DFT results

| Crystal | Space group | System | Method | Remark | Result |
|---|---|---|---|---|---|
| Mo(110)-(2×1) with 0.5 ML of O in threefold hollow sites | - | surface Mo atom (bonded to 2 O and 9 Mo, and to N of the adsorbate; 1.1 Å below the adsorbate-free surface's top heavy atom) beside adsorbed atomic N, at a coverage of 0.89/nm² | PBEsol ΔSCF on r2SCAN+rVV10 geometries | - | EB(Mo 3d5/2) (EF = 0, calibrated to one experimental line) 228.25 eV; Mo 3d5/2 CLS relative to the substrate component 0.36 eV |
| gas-phase dissociative electron attachment e⁻ + SiCl(NHMe) → Si(NHMe) + Cl⁻ | - | - | B2GP-PLYP-D3(BJ)//ωB97X-D3(BJ) | not checked against measurements | thermodynamic threshold energy at 0 K 0.95 eV |
| surface-hydroxylated m-HfO2(-111) (2.3 OH_t and 2.3 OH_br per nm²) | - | F atom (bonded to W, and to Hf of the surface; one of 3 alike) of intact adsorbed WF6, at a coverage of 0.76/nm² | HSE06 ΔSCF on r2SCAN+rVV10 geometries | its lab check passed, but had no case like this | F 1s binding energy (referenced to the vacuum level of the adsorbate-free surface, calibrated to one measured line) 690.06 eV |
| crystalline Au(PF3)Cl | - | crystal of discrete molecules packed in Pnma, primitive cell of 4 f.u. | r2SCAN-D4//rev-vdW-DF2 | the same calculation in rev-vdW-DF2 missed its lab check on differences between like compounds; melting and decomposition are ignored | log10 of the vapor pressure in Pa at 0 °C -1.9; log10 of the vapor pressure in Pa at 25 °C -0.5; log10 of the vapor pressure in Pa at 50 °C 0.6; log10 of the vapor pressure in Pa at 100 °C 2.4; temperature for a sublimation pressure of 1 Torr 363 K |
| Y-doped layered hexagonal Al0.75Sc0.25N (16.7% of cation sites, layers held flat) | - | lattice-matched in plane to wurtzite (0001), biaxially strained by +1%, one SQS supercell (Al28Sc12Y8N48) | r2SCAN+rVV10 | not checked against measurements | film energy relative to the wurtzite-type film 185.1 meV per formula unit |
| amorphous In-Ga-Zn-O (In:Ga:Zn = 2:1:1) | - | O atom (neighbours Ga at 1.87 Å (which has 4 O), Zn at 1.96 Å (4 O), In at 2.20 Å (5 O); H at 2.24 Å; 2.24 Å from the defect) at an O vacancy holding two H (charge +1; as two H on metals; the missing O was bonded to 1 In, 1 Ga and 1 Zn; nearest metals Zn at 1.7 Å, Ga at 2.0 Å, In at 2.3 Å, Ga at 2.8 Å and Zn at 3.6 Å) | HSE06 on r2SCAN geometries | a learned potential made the glass; the structure isn't a minimum in HSE06; this form is never the stable one in HSE06 | atomic s spin population ρs in the PAW sphere 0.003 electrons; np↑ − np↓ within the atomic PAW sphere 0.092 electrons |
| a Si vacancy near the interface of HfO2 on Si(001) | - | 4.6 Å into the Si from interface 1, the upper (001) face of Si against HfO2, at a site bonded to 4 Si | HISS | one site in one model; one charge is only metastable; the defect moves or rebonds away from this site; not converged with the cell's size; the same calculation in HSE06 missed its lab check | energy of the -1/-2 charge transition level above the valence-band maximum of silicon 1.56 eV |
| bare Rh(111) surface | - | O atom (in C4MoO4; bonded to C; O-C 1.14 Å; one of 2 alike) of reacted Mo(CO)6 (split into C4MoO4 (on Rh) and 2 × CO (on Rh)), at a coverage of 1.01/nm² | r2SCAN on r2SCAN+rVV10 geometries | other products may be lower; a charge-transfer final state, so the main line may lie higher | O Bader charge (core-hole state, incl. hole charge) -0.72 e; screening electrons gained by the adsorbate with the core hole (Bader count, which overstates charge transfer) 0.90 |
| isolated Cu adatom on Ni(111) | - | - | RPBE | - | shortest interatomic distance to Ni at the equilibrium adsorption site (lowest in energy) 2.41 Å; zad − z_top(clean) at the lowest-energy site 1.90 Å; Bader charge in the ground-state adsorption site 0.07 e; absolute value of the Hirshfeld-projected spin moment on the adatom, most stable site 0.04 μ_B; energy cost of moving from the fcc to the hcp hollow 0.017 eV |
| gas-phase dissociative ionization e⁻ + ScCl2(OEt) → ScCl2 + OEt⁺ (rearranged) + 2 e⁻ | - | - | ωB97M-V//ωB97X-D3(BJ) | not checked against measurements; unsure, as CCSD(T) disagrees | thermodynamic threshold energy at 0 K 11.24 eV |
| thermal ALD of CoSi on Co/Si-terminated CoSi(100) from Co(acac)3, then SiHCl3, then H2 | - | doses: 10 Pa for 2 s then 100 Pa for 10 s then 100 Pa for 10 s, with 5 s purges, acac: acetylacetonate | a mean-field microkinetic model on r2SCAN+rVV10//rev-vdW-DF2 (worse than guessing on published processes) | this model missed its lab check; the model has no sink for the precursor's carbon, so any that stays limits growth; some by-products' volatility is assumed; the slab's lower magnetic state isn't used; self-limited growth | net Co growth per cycle at 400 °C 0.71 atoms/nm²; net Si growth per cycle at 400 °C 0.72 atoms/nm² |
| Al-doped monoclinic HfO2 (P21/c) with Al on 6.25% of cation sites and charge-compensating vacancies on 1.56% of O sites | - | stress-free, Hf30Al2O63 SQS supercell, one configuration | DFT-PBEsol | not checked against measurements | smallest pseudocubic lattice constant 5.094 Å; middle pseudocubic lattice parameter 5.138 Å; largest of the three pseudocubic cell lengths 5.271 Å |
| bare (10-10) face of hexagonal wurtzite ZnO | - | reaction Zn* + GeCl4(g) → [1 Ge in Zn's place, with 2 Cl adsorbed]* + ZnCl2(g) at a top Zn atom (originally bonded to 3 O), 1.34 nm² surface cell | RPBE//r2SCAN+rVV10 | not checked against measurements | reaction energy of the conversion -1.44 eV |
| reaction SiH2F* → SiH2* + F* on Ru/Si-terminated CsCl-type RuSi(110) | - | - | RPBE//rev-vdW-DF2 | - | activation energy (Ea) relative to the adsorbed reactant state 0.96 eV |
| carbon (C) | Fd-3m, #227 | Os_C defect, total magnetic moment 1 μB for q = +1 and 0 μB for q = 0 | HISS | - | generalised configuration coordinate offset ΔQ between the +1 and 0 charge states 0.20 amu^½ Å; largest atom displacement on changing charge state, +1/0 0.01 Å |
| amorphous In-Ga-Zn-O (In:Ga:Zn = 2:2:1) | - | O atom (bonded to 2 In and 1 Ga at 1.93 to 2.14 Å), pristine, quenched model 4 | LAK on r2SCAN geometries | such values missed their lab check; a learned potential made the glass | nuclear quadrupole coupling constant C_Q of ¹⁷O 4.54 MHz |